Calculated properties

compound  system  functional  remark  defect effective U parameter centered on charge state 0 [eV]  defect effective U parameter centered on charge state -1 [eV]
C on Si's site near the interface of nitrided SiO2 on the polar faces of 4H-SiC  3.9 Å into the 4H-SiC from interface 2, the C face, (000-1), of 4H-SiC against nitrided SiO2, at a site bonded to 4 C  HSE06  one site in one model; this method missed its lab check  3.99  -0.69